First-principles data

With DFT (PBEsol), we obtain for PbSi2CGe2 (Imm2) (on the lattice of SnSi2CGe2) a density of states within about 0.2 eV of the Fermi level of 0.280 states/eV per atom. With WC, we obtain for O3-NaCoO2 (R-3m) (+1% uniaxial strain along [1-100]) (remark: doubtful) an electron effective mass of 1.09 electron masses. With DFT (LDA), we obtain for a 2D sheet of BiSbSe2Te (+2% in-plane biaxial strain) a lowest optical phonon at the zone centre (negative if imaginary) of 48.02 cm⁻¹. Calculations on inverse spinel magnesium orthostannate (Imma) with DFT (LDA) yield an electron effective mass of 0.29 electron masses.